Calculated properties

r²SCAN predicts that Y3RhPt2In2Sn in Amm2 has an electron occupation of the 5p subshell per tin atom of 2.8 and a normalized first moment of the occupied Sn 5p projected density of states about EF of -2.97 eV.
r2SCAN+rVV10 gives KAgCeCl6 in P-31c, no. 163 an electron occupation of the 3p subshell per potassium atom of 6.0, an occupied K 3p band centre relative to the VBM of -11.96 eV, an electron occupation of the 4d subshell per silver atom of 9.9, an occupied Ag 4d band centre relative to the VBM of -1.59 eV, an electron occupation of the 5d subshell per cerium atom of 1.9 and an electron occupation of the 4f subshell per cerium atom of 1.0.